Crystal  Symmetry  Case  observed  Functional  Remark  Result
amorphous multicomponent oxide with In, Ga and Zn cations in a mole ratio of 1:1:4  -  O atom (bonded to 1 In and 2 Ga; to 1 In, 1 Ga and 1 Zn without the defect; 3.71 Å from the defect) at interstitial H (charge -1; as a hydroxyl; nearest metals Ga at 2.4 Å, Ga at 2.6 Å, Ga at 2.6 Å, Zn at 2.7 Å and Zn at 2.8 Å)  -  r2SCAN  not checked against measurements; a learned potential made the glass; it may ionize in a larger cell; metals trap two of the electrons, and in HSE06 such forms are almost never as stable as charge +1; includes a lasting rearrangement of the glass; without the cell's charged background, about 0.2 eV higher per unit of positive charge; with the core hole its sign may differ  initial-state chemical shift of the O 1s binding energy from its mean in the defect-free film 0.40 eV; initial-state ΔBE(O 1s) vs. the same atom without the defect 0.52 eV
β-Si3N4(0001) with 6.0 NH2 and 6.0 NH per nm²  -  etch step (*N)2GeF2 + HF(g) + H2O(g) → (*N)GeF3···*NH + H2O(g) (HF adding across the Ge-N back bond, with H2O as the proton's relay; once the site has reacted with 1 HF; Ge in place of the reacting Si atom; the site also has a dative bond to *NH2), 1.50 nm² cell  -  RPBE//r²SCAN+rVV10  not checked against measurements  energy change on co-adsorbing the two unreacted molecules (negative means bound) -0.74 eV
Ti at the coincidence interface of Ir(111) with Ti(0001)  -  one solute atom per 1.02 nm², matched at 16:13 surface cells, rotated by 13.9°, Ti strained by 2.7% and 2.7%  -  PBEsol  not checked against measurements; an idealized interface, with no sites tried inside the Ti; the interface's composition is only metastable  segregation energy at the preferred site with respect to the substitutional position in bulk Ir (negative = exothermic) 0.16 eV
α-cristobalite SiO₂(101) slab bearing 4.9 single silanols (≡Si-OH) per square nanometer of surface  -  band of the rock of CH3 bonded to C (mixed with the C-O stretch of O bonded to C and Hf; the 2nd highest in wavenumber of 5 such; 2 modes per cell) at the reacting site after the step O-H* + Hf(OiPr)4 → O-Hf(OiPr)3* + iPrOH, slab model with a cell area of 1.6 nm²  -  PBEsol  not checked against measurements; another conformer than in r2SCAN+rVV10; the product may have lower forms; rough, from few k-points  in-plane infrared intensity I_x + I_y per cell 240 km/mol
a free-standing (101) film of 5 cation layers cut from tetragonal (P42/nmc) HfO2  -  indexed on a 3.6 × 3.6 × 5.2 Å cell, with 2 × (O replaced by NH) on each face per 45 Å² cell  -  r²SCAN on r²SCAN+rVV10 geometries  not checked against measurements; the bare film is only metastable; it may have no barrier to the lower form; only metastable  ΔE per O → NH substitution vs. the bare slab (NH₃ in, H₂O out, negative if favorable) 0.989 eV
diffusion of the Si self-interstitial along the (103)[010] symmetric tilt grain boundary in C11b WSi2  -  -  -  RPBE  not checked against measurements  segregation energy relative to the same defect in bulk WSi₂ (negative = favourable) -1.32 eV
surface reaction AlH(CH₃)₂(ads) → Al(CH₃)₂(ads) + H(ads) on Al/Ni-terminated NiAl(110) initially covered with CH₃ at 5.3 per nm²  -  periodic surface cell of 0.94 square nanometres  -  optB88-vdW//rev-vdW-DF2  the same calculation in rev-vdW-DF2 missed its lab check on clean surfaces' barriers  reaction barrier measured from the adsorbed reactant 0.26 eV; reverse reaction barrier with respect to separately adsorbed products 0.26 eV; transition-state level on the energy profile, with the gas-phase reactant as zero -1.68 eV; transition-state destabilisation relative to the clean surface, both energies referenced to the gas (positive = less stable) -0.04 eV
wurtzite gallium mononitride  P6₃mc  Be_Ga–Fᵢ pair, charge -1, spin 1/2, about Cs symmetry, nucleus: N with 3 Ga at 1.87 to 1.92 Å and 1 F at 2.05 Å, with the most spin  -  r²SCAN on HSE06 geometries  in a test radical the isotropic part was over 25% off the all-electron value  isotropic ¹⁴N hfcc 57.5 MHz; dipolar hyperfine coupling T of ¹⁴N (A∥ = A_iso + 2T) 38.5 MHz
wurtzite AlN with Ca on 2.08% of the cation sites and O on 2.08% of the anion sites  -  stress-free, one quasi-random Al47CaN47O cell, uniform polarization reversal through the layered hexagonal structure  -  r²SCAN+rVV10  -  volume per cation site (TS) 19.79 Å3; c/a (TS) 1.297; theoretical energy gap (at the transition state) 3.8 eV
ordered In₀.₅Ga₀.₅As  -  PKA on the Ga sublattice, zinc blende with CuAu-type order, bonded to 4 As, 144-atom cell at 0 K, knock-on along [0.79 -1 -0.08], 30° off the nearest bond, miss distance 0.6 Å at the Ga atom 4.1 Å ahead, one trajectory, 13.1 eV recoil  -  r²SCAN molecular dynamics  -  PE at 59.08 fs, referenced to the perfect lattice 5.72 eV; PE at 89.02 fs, referenced to the perfect lattice 8.44 eV; PE at 128.94 fs, referenced to the perfect lattice 9.79 eV; PE at 196.44 fs, referenced to the perfect lattice 9.63 eV; PE at 293.42 fs, referenced to the perfect lattice 8.39 eV; PE at 435.81 fs, referenced to the perfect lattice 8.77 eV
zinc telluride  F4̄3m  Cu_Zn defect, total magnetic moment 1 μB for q = 0 and 0 μB for q = -1  ZnTe (F-43m): defect level above the valence band = 0.15 eV (for Cu, acceptor, Cu on Zn site), defect level above the valence band = 148 meV (for Cu, acceptor)  HSE06  -  (-/0) thermodynamic transition level above the valence band edge 0.20 eV; (-/0) thermodynamic transition level below the conduction band edge 2.04 eV
OH-terminated amorphous InGaZnO₄ (6.9 OH nm⁻²)  -  reaction OH* + H2O2 → OOH* + H2O (surface group's replacement), computational cell spanning 1.16 nm^2  -  r²SCAN+rVV10  one patch of a glass that a learned potential made  newly formed Ga–O bond distance in the final state 1.84 Å; newly formed H–O bond distance in the final state 0.97 Å
the gas-phase reaction MoH2Cp2 + Si(NH2)4 → MoH(NHSi(NH2)3)Cp2 + H2  -  second reactant: a molecular model of an amino group; surface modeled: silicon nitride  -  r²SCAN-D4//ωB97X-D3(BJ)  not checked against measurements  298 K reaction enthalpy 50.9 kJ/mol
OH on fluorinated wurtzite ZnO(0001) (5.6 bridging F/nm²)  -  non-dissociative adsorption, θ = 0.92 nm⁻²  -  rev-vdW-DF2//r²SCAN+rVV10  not checked against measurements; a self-trapped state could be lower; the gap nearly closes, so it's sensitive to the cell and method; the slab has an unscreened polarization field  energy of adsorption, negative when adsorption is favorable -2.06 eV
N dangling bond bonded to two Si and one Ga, close to the interface of Si₃N₄ on polar Al₀.₂₅Ga₀.₇₅N faces  -  d = 1.3 Å into a-Si₃N₄ from the metal-polar (0001) Al₀.₂₅Ga₀.₇₅N interface (#1)  -  HSE06  one site in one model; the carrier is trapped on other atoms nearby; this method missed its lab check  0/-1 trap level above the Al₀.₂₅Ga₀.₇₅N valence band edge 1.27 eV; E_C − E_t (0/-1, Al₀.₂₅Ga₀.₇₅N) 2.45 eV; thermodynamic transition level ε(0/-1) relative to the valence band maximum of amorphous Si₃N₄ 0.59 eV; E_CBM(a-Si₃N₄) − ε(0/-1) 3.86 eV
In-Ga-O in the amorphous phase (In:Ga at. ratio 1:1)  -  In atom (neighbours O at 2.08, 2.16, 2.17, 2.17, 2.32 and 2.32 Å; nearest metal Ga at 3.02 Å; 3.78 Å from the defect) at interstitial H (charge +1; as a hydroxyl; nearest metals In at 2.4 Å, Ga at 2.4 Å, Ga at 2.5 Å, In at 2.6 Å and In at 3.8 Å)  -  LAK on r²SCAN geometries  such values missed their lab check, which had only other elements; a learned potential made the glass  ¹¹⁵In quadrupole coupling C_Q (eQV_zz/h) -171 MHz; quadrupolar asymmetry parameter η_Q 0.32
bare rutile SnO2(110)  -  ordered monolayer of the phosphonic acid C11H23O3P (R-PO(OH)2 → RPO3H* + H*, R = undec-10-enyl, H* on a surface anion), 3.11 molecules per nm², 2 per cell  -  BEEF-vdW on rev-vdW-DF2 geometries  not checked against measurements; sensitive to the slab's thickness; a proton has passed between the heads, so the equation gives their average form  energy change per molecule on reaction of the gas with the uncoated surface (negative if energy is released) -3.40 eV
amorphous multicomponent oxide with In, Ga and Zn cations in a mole ratio of 2:3:1  -  Ga atom (bonded to 5 O; 3.66 Å from the defect) at interstitial H (charge -1; as H on metal; nearest metals Ga at 1.5 Å, Ga at 2.4 Å, Ga at 2.8 Å, Ga at 3.1 Å and Ga at 3.3 Å)  -  LAK on r²SCAN geometries  such values missed their lab check; a learned potential made the glass; usually not the lowest form at this charge; includes a lasting rearrangement of the glass  NQCC C_Q for Ga-71 13.4 MHz
amorphous multicomponent oxide with In, Ga and Zn cations in a mole ratio of 2:1:1  -  In atom (bonded to 6 O; 3.87 Å from the defect) at two interstitial H from a split H2 (charge 0; as one H on metal and a hydroxyl; the metals nearest to either H are In at 1.7 Å, Zn at 2.5 Å, Ga at 2.6 Å, In at 2.6 Å and Ga at 3.0 Å)  -  r2SCAN  not checked against measurements; a learned potential made the glass; the structure isn't a minimum in HSE06; with the core hole its sign may differ  initial-state chemical shift of the In 1s binding energy from its mean in the defect-free film -0.63 eV; initial-state ΔBE(In 1s) vs. the same atom without the defect 0.10 eV
amorphous multicomponent oxide with In, Ga and Zn cations in a mole ratio of 5:1:3  -  O atom (bonded to 2 In and 2 Zn at 2.11 to 2.21 Å), pristine, quenched model 5  -  HSE06 on r²SCAN geometries  such values missed their lab check; a learned potential made the glass  oxygen-17 quadrupolar coupling C_Q 4.19 MHz
hydroxylated hexagonal La2O3(0001), with 10.0 OH per nm²  -  reaction O-H* + O-Zr(NEtMe)3* → (O)2Zr(NEtMe)2* + HNEtMe (later ligand exchange; following O-H* + Zr(NEtMe)4 → O-Zr(NEtMe)3* + HNEtMe; the grafted Zr is bonded to one O and one OH of the surface), 1.20 nm² cell  -  r²SCAN+rVV10  -  ΔZPE‡ -0.11 eV; ΔE_ZPE of the reaction, with the products at infinite separation 0.04 eV
amorphous multicomponent oxide with In, Ga and Zn cations in a mole ratio of 4:1:1  -  metal with a share of the trapped electrons at interstitial H (charge -1; with two electrons trapped on metals)  -  LAK ΔSCF on r²SCAN geometries  not checked against measurements; a learned potential made the glass; without the cell's charged background, about 0.2 eV higher per unit of positive charge; some sites may ionize in a larger cell; some sites aren't minima in HSE06; most sites include a lasting rearrangement of the glass; most sites are probably less stable than at charge +1  average In 3d binding energy shift for 46 sites occupied by In, with respect to the In average in the defect-free film -0.30 eV; lowest In 3d binding energy shift among 46 In sites with respect to the In average in the defect-free film -0.92 eV; ΔBE(In 3d) relative to the In mean in the defect-free film (max of 46 In sites) 0.58 eV; mean In 3d core-level binding-energy shift over the 13 sites bonded to 3 O (relative to the In mean in the defect-free film) -0.09 eV; mean In 3d core-level binding-energy shift over the 23 sites bonded to 4 O (relative to the In mean in the defect-free film) -0.41 eV; mean In 3d core-level binding-energy shift over the 9 sites bonded to 5 O (relative to the In mean in the defect-free film) -0.37 eV
free-standing (001) slab of monoclinic (P21/c) ZrO₂ with 6 cation layers  -  2×1 cell, bare, 1 Al_Zr + 1 H_i per 54 Å² cell, dopants in the second cation layer  -  LDA on r²SCAN+rVV10 geometries  not checked against measurements  solution energy (corundum and H₂O consumed, monoclinic ZrO₂ formed) -0.035 eV per Al; doping-induced change in the vacuum level difference (dopant-side surface minus opposite surface) -0.11 eV
amorphous multicomponent oxide with In, Ga and Zn cations in a mole ratio of 3:1:1  -  In atom (bonded to 5 O; 3.71 Å from the defect) at an O vacancy holding one H (charge +1; as H on metal; the missing O was bonded to 3 In; nearest metals In at 2.0 Å, In at 2.1 Å, In at 2.3 Å, Zn at 2.8 Å and Ga at 3.3 Å)  -  LAK on r²SCAN geometries  such values missed their lab check, which had only other elements; a learned potential made the glass; includes a lasting rearrangement of the glass  ¹¹⁵In quadrupole coupling C_Q (eQV_zz/h) 238 MHz
reaction Ir(CH₂CHCH)* → Ir* + CH₂CHCH* on Si-terminated IrSi(011) (axes b < a < c) precovered with 15.3 Si per nm²  -  periodic surface cell of 1.57 square nanometres  -  optB88-vdW//rev-vdW-DF2  the same calculation in rev-vdW-DF2 missed its lab check on clean surfaces' barriers; the surface itself rearranges; an adsorbed state may be short-lived; the layer is metastable; the barrier may be too low, as DFT didn't follow the whole path  reverse reaction barrier with respect to separately adsorbed products 1.13 eV
the gas-phase ligand exchange Ir(CH2CHCH2)(CO)3 + Zn(C2H5)2 → Ir(C2H5)(CO)3 + Zn(CH2CHCH2)(C2H5)  -  -  -  PW6B95-D3(BJ)//ωB97X-D3(BJ)  not checked against measurements; DFT didn't confirm the whole path; the saddle lies below the separated products; part of the path wasn't followed, so the barrier may be higher  relative enthalpy ΔH of the singlet TS at 298 K (separated reactants as zero) 4.2 kJ/mol
HfSiO4  I41/amd  P on Si's site next to Ti on Hf's site, charge -3, spin 1, about C1 symmetry, nucleus: O with 1 Si at 1.60 Å, 1 Ti at 2.10 Å and 1 Hf at 2.13 Å, 2.1 Å from the atom with the most spin  -  HSE06  -  ¹⁷O HFC principal value A_ii (lowest in magnitude) 4.93 MHz; ¹⁷O HFC principal value A_ii (second largest in magnitude) 5.37 MHz; largest-magnitude principal value of the ¹⁷O hyperfine tensor 5.58 MHz; core-polarization contribution to the ¹⁷O isotropic hyperfine coupling constant 0.24 MHz
layered hexagonal (held flat) ZnO with Ca on 41.7% of the cation sites  -  stress-free, one quasi-random Zn28Ca20O48 cell  -  HSE06 on r²SCAN+rVV10 geometries  not checked against measurements  energy above the wurtzite phase 40.2 meV per formula unit
oxygen interstitial near the heterointerface of an amorphous Al₂O₃ film on amorphous InGa₃Zn₂O₈  -  2.2 Å into the amorphous InGa₃Zn₂O₈ layer from interface #1, charge-+2 geometry bonded to 1 Al + 1 In + 1 Zn, charge--2 geometry bonded to 2 Al + 1 Ga + 1 Zn  -  TASK  one site in one model; includes a wider rearrangement of the stack; the defect moves or rebonds away from this site; not converged with the cell's size; the same calculation in HSE06 missed its lab check  U_eff = E(q+1) + E(q−1) − 2E(q) at q = +1 0.50 eV
interstitial O near the interface of SiO2 on 4H-SiC(1-100)  -  0.0 Å into the 4H-SiC from interface 2, bonded to 2 Si at charge +1, bonded to 2 Si at charge -2  -  TASK  one site in one model; a metastable level in HSE06; its rebonding leaves an atom further out short of a bond; the defect moves or rebonds away from this site; its depth differs with its charge; the same calculation in HSE06 missed its lab check  ε(0/-1) − E_VBM, 4H-SiC 2.95 eV; ε(-1/-2) − E_VBM, 4H-SiC 1.55 eV
gaseous ZnCl(StBu)  -  name: (tert-butanethiolato)chlorozinc  -  binary-encounter-Bethe (BEB) theory on G0W0 levels//ωB97X-D3(BJ)  not checked against measurements  total ionization cross section at an incident electron energy of 10 eV 0.159 Å²; total ionization cross section at an incident electron energy of 12 eV 0.876 Å²; total ionization cross section at an incident electron energy of 15 eV 3.32 Å²; total ionization cross section at an incident electron energy of 20 eV 8.13 Å²; total ionization cross section at an incident electron energy of 30 eV 14.9 Å²; total ionization cross section at an incident electron energy of 50 eV 20.3 Å²
clean InP(110) surface after uptake of 4.1 O atoms/nm²  -  in-plane supercell area: 1.47 nm2  -  r²SCAN+rVV10  a rebuilt layer, which a real surface needn't reach  pre-modification mean Bader charge, lifted surface In bonded to 1 added O 0.87 e; mean Bader charge on the modified surface, lifted In bonded to 1 added O 0.78 e